[Fe(NH₂OH)₂(H₂O)₄]³⁺ + NH₂OH ⇌ [Fe(NH₂OH)₃(H₂O)₃]³⁺ + H₂O in water, ligand, in any protonation state: hydroxylamine by r2SCAN-D4/SMD//B3LYP-D4 with no outer waters (remark: the same calculation in ωB97M-V/SMD missed its lab check; the method's mean absolute error on like measurements is 8.8 log units) -> log10 of the binding constant at 25 °C 6.9
α-cristobalite SiO2(101) with 4.9 single silanols per nm², C atom (in C2H7HfO2S; bonded to 3 H and O; one of 2 alike) of the adsorbed product of the step O-Hf(OMe)3* + H2S → O-Hf(OMe)2(SH)* + MeOH (earlier: Hf(OMe)4 monomer binds at O-H and loses OMe as MeOH), coverage 0.61 per nm² by PBEsol ΔSCF on r2SCAN+rVV10 geometries (remark: not checked against measurements; the product may have lower forms) -> core-level C 1s binding-energy shift (relative to C bonded to 3 H and O in gaseous Hf(OMe)4) -0.18 eV
Si(100) 2×1 with both atoms of every dimer bearing one H, etch step (*Si)2(*SiH)SiH + H2O(g) + H2O(g) → (*Si)2SiH(OH) + *SiH2 + H2O(g) (H2O breaking the Si-Si dimer bond, with a second H2O as the proton's relay), 1.18 nm² slab cell by rev-vdW-DF2//r2SCAN+rVV10 (remark: not checked against measurements) -> co-adsorption energy of both molecules before reaction (negative if bound) -0.50 eV, reaction energy (from the separated reactants to the separated products) -0.71 eV, reaction energy (from the separated reactants to the separated products, at the best site found) -0.77 eV, reaction energy (from the separated reactants to the adsorbed products, before desorption) -0.98 eV, desorption energy of the gaseous product 0.28 eV
a-InGaZnO (In:Ga:Zn = 5:1:3), In atom (neighbours O at 2.01, 2.11, 2.15, 2.20 and 2.28 Å; nearest metal In at 3.30 Å; 4.87 Å from the defect) at an O vacancy (charge +1; the missing O was bonded to 2 In, 1 Ga and 1 Zn; nearest metals In at 2.1 Å, Zn at 2.3 Å, In at 2.6 Å, In at 3.2 Å and Ga at 3.2 Å) by LAK on r2SCAN geometries (remark: a learned potential made the glass; it may ionize in a larger cell; this form is never the stable one in HSE06) -> net s spin on the atom (in its PAW sphere) 0.003 electrons, net p spin on the atom (in its PAW sphere) 0.002 electrons, net d spin on the atom (in its PAW sphere) 0.001 electrons
Cu (Fm-3m, no. 225), Ti-S complex formed by replacing two Cu atoms with one Ti and one S, supercell, N_sites = 108 by PBEsol on rescaled r2SCAN geometries (remark: not checked against measurements; only an order of magnitude, with no vibrational entropy) -> log10 of the equilibrium pairing constant (the pairs' concentration over the product of the lone atoms', all per host atom, in dilute solution at 100 °C) 5.6, log10 of the equilibrium pairing constant (the pairs' concentration over the product of the lone atoms', all per host atom, in dilute solution at 400 °C) 3.6
beta-Si₃N₄, Ir interstitial defect, total magnetic moment 0 μB for q = +3 and 1 μB for q = +2 by DD-r2SCAN (remark: such values missed their lab check) -> vertical emission energy if radiative (electron capture at charge +3) 4.88 eV, vertical photoionization energy (hole release from charge +3) 2.07 eV
the aqueous equilibrium [In(H2O)6]³⁺ + NCS⁻ ⇌ [In(NCS)(H2O)5]²⁺ + H2O, ligand, in any protonation state: thiocyanate by ωB97M-V/SMD//B3LYP-D4 with no outer waters (remark: this method missed its lab check; the method's mean absolute error on like measurements is 8.1 log units) -> log10 of the binding constant at 25 °C 8.9, standard Gibbs energy of reaction at 25 °C -50.9 kJ/mol
β-Ga₂O₃, Al–Ga complex (Al_Ga–Gaᵢ), q = +1, 4-coordinate Ga site, point group Cs by PBEsol at r2SCAN's lattice (remark: the structure may be metastable in r2SCAN) -> mean distance from Al to 3 O neighbours (for the defect's Al) 1.750 Å
non-crystalline In-Zn oxide of metal composition In:Zn = 1:1, In atom (bonded to 6 O; 3.55 Å from the defect) at an O vacancy (charge +2; the missing O was bonded to 4 In; nearest metals In at 1.8 Å, In at 2.3 Å, In at 2.7 Å, In at 2.7 Å and In at 3.4 Å) by DFT-r2SCAN (remark: such values missed their lab check, which had only other elements; a learned potential made the glass; the structure isn't a minimum in HSE06; includes a lasting rearrangement of the glass) -> quadrupole coupling C_Q of ¹¹⁵In 214 MHz, field-gradient asymmetry η 0.82
gas-phase reaction SnMe3(SMe) → SnMe3 + SMe by PBE0-D3(BJ) (remark: not checked against measurements) -> bond dissociation enthalpy at 298 K 293.6 kJ/mol, reaction entropy at 298 K and 1 bar 157 J/(mol K)
a-InGaZnO (In:Ga:Zn = 1:1:4), Zn atom (bonded to 4 O; 3.45 Å from the defect) at an O vacancy (charge 0; the missing O was bonded to 2 In and 2 Zn; nearest metals In at 1.8 Å, In at 2.2 Å, Zn at 2.4 Å, Zn at 3.0 Å and Zn at 3.4 Å) by LAK on r2SCAN geometries (remark: such values missed their lab check; a learned potential made the glass; it may ionize in a larger cell) -> quadrupole coupling C_Q of ⁶⁷Zn 9.8 MHz
reaction Mo(acac)* + O* → Mo* + CH3C(O)2CHC(CH3)O* on Mo(321), acac: acetylacetonate by optB88-vdW//rev-vdW-DF2 (remark: this method puts whole depositions too far uphill) -> reaction energy (each species adsorbed separately) 1.14 eV
aqueous conversion of [Fe(C6H5N3)(H2O)5]³⁺ (octahedral, sextet, ligand bound by 1 ring N, protonated at ring N) to [Fe(C6H6N3)(OH)(H2O)4]³⁺ (octahedral, sextet, ligand bound by 1 ring N, protonated at ring N ×2), balanced by liquid water; ligand, in any protonation state: benzotriazole by ωB97M-V/SMD//B3LYP-D4 with no outer waters (remark: not checked against measurements) -> standard Gibbs energy change at 25 °C 33.2 kJ/mol
(111) face of bare iridium, ordered monolayer of the thiol C18H38S (R-SH → RS* + ½ H2, R = octadecyl), 1-molecule cell, 3.93 molecules/nm² by rev-vdW-DF2 (remark: not checked against measurements; a thicker slab probably binds a little more strongly) -> reaction energy per molecule (from the uncoated surface and the gas, negative if favourable) -3.26 eV, reaction energy per area (from the uncoated surface and the gas, negative if favourable) -12.8 eV/nm²
gaseous InF3(C2H4), name: (ethylene)trifluoroindium by B2GP-PLYP-D3(BJ)//ωB97X-D3(BJ) (remark: not checked against measurements) -> vertical ionization energy 12.39 eV, adiabatic ionization energy (the cation is rearranged) 10.31 eV, vertical electron affinity 0.37 eV, adiabatic electron affinity 1.90 eV, anion vertical detachment energy 3.22 eV
MgCl2(10-14), reaction Mg(acac)2* → Mg vacancy + Mg(acac)2(g) at a top Mg atom (originally bonded to 5 Cl), 1.56 nm² cell by r2SCAN+rVV10 (remark: not checked against measurements) -> desorption energy of the etch product 2.60 eV
the gas-phase dissociative ionization e⁻ + SiF2Cl2 → SiFCl2⁺ + F + 2 e⁻ by B2GP-PLYP-D3(BJ)//ωB97X-D3(BJ) (remark: not checked against measurements) -> thermochemical threshold energy at 0 K 14.82 eV
clean 2×1 two-atomic-layer Ge film on Si(001), neutral P atom on Si's site, in-plane supercell area 2.36 nm² by rev-vdW-DF2//r2SCAN+rVV10 (remark: r2SCAN+rVV10 missed its lab check; may include the trapping of the dopant's carrier) -> segregation energy from the ninth atomic layer to the third atomic layer (between the dimer rows) (negative if favourable) -0.08 eV, segregation energy from the ninth atomic layer to the third atomic layer (under a dimer row) (negative if favourable) -0.47 eV, segregation energy from the ninth atomic layer to the fourth atomic layer (between the dimer rows) (negative if favourable) -0.10 eV, segregation energy from the ninth atomic layer to the fourth atomic layer (under a dimer row) (negative if favourable) -0.35 eV, segregation energy from the ninth atomic layer to the sixth atomic layer (negative if favourable) -0.09 eV
cyclo-CH(CH₂CH₃)CH₂CH₂CH₂CH₂ adsorbed on Co(0001) by rev-vdW-DF2 -> zero-point energy change on adsorption -0.06 eV, net Bader charge on the adsorbate -0.06 e, work function change on adsorption (one adsorbate per 0.85 nm²) -0.73 eV, highest harmonic wavenumber of the adsorbate 3007 cm-1
hydroxylated m-ZrO₂(-111) slab carrying 4.5 bridging OH per nm², reaction O-H* + Hf(NMe2)4 → O-Hf(NMe2)3* + HNMe2 (Hf(NMe2)4 = tetrakis(dimethylamido)hafnium) at a full inhibitor layer of butanethiol (bound by BuSH + OH* → C4H9S* + H2O; 3.0 per nm²), less one molecule per cell,, in-plane cell area 1.33 nm² by optB88-vdW//r2SCAN+rVV10 (remark: not checked against measurements; an unconfirmed saddle) -> transition-state energy (relative to the separated reactants) -0.78 eV, activation barrier (from the adsorbed state) 0.75 eV, shift of the transition-state energy by the inhibitor (inhibited less uninhibited surface, each at its best site) 1.43 eV
a-InGaZnO (In:Ga:Zn = 2:1:1), O atom (bonded to 1 In and 2 Ga; 3.38 Å from the defect) at interstitial H (charge +1; as a hydroxyl; nearest metals Ga at 2.5 Å, In at 2.7 Å, In at 3.0 Å, In at 3.3 Å and Zn at 3.5 Å) by LAK on r2SCAN geometries (remark: such values missed their lab check; a learned potential made the glass) -> quadrupole coupling C_Q of ¹⁷O 4.45 MHz
thermal ALD of Rh on Rh(111) from Rh(MeCp)(chd), then (CH3)3CNH2, doses: 10 Pa for 2 s then 100 Pa for 10 s, with 5 s purges, chd: 1,3-cyclohexadiene by a mean-field microkinetic model on optB88-vdW//rev-vdW-DF2 (worse than guessing on published processes) (remark: this model missed its lab check; the model has no sink for the precursor's carbon, so any that stays limits growth; no growth of Rh, with solid C favoured; that may be false, as this functional puts deposition too far uphill) -> net Rh growth per cycle (100 °C) 0.00 atoms/nm², net Rh growth per cycle (200 °C) 0.00 atoms/nm², net Rh growth per cycle (300 °C) 0.00 atoms/nm², net Rh growth per cycle (400 °C) 0.00 atoms/nm²
amorphous Al2O3 with 7.2 OH per nm², reaction Si2H6 → SiH2(SiH3)* + H*, 1.11 nm² cell by optB88-vdW//r2SCAN+rVV10 (remark: not checked against measurements; a product has no bond to the surface, and might desorb; one patch of a glass that a learned potential made; the slab has a lower form) -> reaction energy (from the separated reactants to the adsorbed products) -0.34 eV
CHCHCHCCH* → CHCCHCHC* + H* on the Si-terminated NbSi₂(10-12) surface by harmonic transition-state theory on optB88-vdW//rev-vdW-DF2 (remark: the same calculation in rev-vdW-DF2 missed its lab check on barriers) -> log10 of the forward rate constant in s⁻¹ (200 °C) 4.2, log10 of the forward rate constant in s⁻¹ (300 °C) 5.8, log10 of the forward rate constant in s⁻¹ (400 °C) 6.9, log10 of the backward rate constant in s⁻¹ (300 °C, per site at unit coverages) 6.0